Simulation summary

Calculations on CaPdO3 [P6_3mc] (in the BaPdO3 lattice) with DFT-LDA yield a calculated energy gap of 1.52 eV.
With HSE06 hybrid DFT, we obtain for K2NaLiSSe [Pmm2] (-1% biaxial strain in the (100) plane) a calculated energy gap of 3.52 eV.
With r2SCAN+D3(BJ), we obtain for AlInSbBi [Pmm2] ((010) biaxial strain, ε = -1.6%) (remark: doubtful: the gap is so narrow that the bands may be crossed or inverted) a calculated energy gap of 0.04 eV.
When AgInTe2 (I-42d) at ambient pressure is measured, the band gap is 1.0 eV (approximate). Calculations on AgInTe2 [I-42d] (at 1 GPa) with HSE06 hybrid DFT yield a calculated energy gap of 1.04 eV.
Calculations on LaLi5F8 [I-4m2] with r2SCANh+SOC yield a calculated energy gap of 9.29 eV.
With HSE06 hybrid DFT, we obtain for K2NaAgF6 [Fm-3m] (remark: doubtful: a missing or small moment may come from starting with too little spin, or none) a calculated energy gap of 0.00 eV.
As measured, Ta2C (hexagonal L'3 type, P63/mmc) has a band gap of 0 eV (a metal, no gap). Calculations on tantalum hemicarbide (Ta2C) [R-3m] with v2-sregTM yield a calculated energy gap of 0.00 eV.
Calculations on FePt2 [Immm] with PBEsol+DMFT yield a calculated energy gap of 0.00 eV.
Calculations on Mg2La2Pd [I4/mmm] (+3% biaxial strain in the (001) plane) with r2SCAN+SOC yield a calculated energy gap of 0.00 eV.
Calculations on HfPb3O8 [Immm] with DFT (PBEsol) yield a calculated energy gap of 0.00 eV.
Calculations on TaTiSi2As2 [P4mm] with r2SCAN+SOC yield a calculated energy gap of 0.00 eV.
Calculations on Te3SeO8 [Ama2] with rVV10 yield a calculated energy gap of 3.02 eV.